Calculated properties

1. Hf4NO (P-1), point defect V_Hf^0 (next to 1 N and 2 O), 36-atom cell, from the pure elements: MACE-MPA-0 (machine-learned potential) defect formation energy 2.46 eV